{"formula": "Al3InN4", "sg": "Amm2", "xc": "r²SCAN+D3(BJ)", "energy of mixing from AlN and InN in the P42/mnm structure [meV/atom]": 79.47}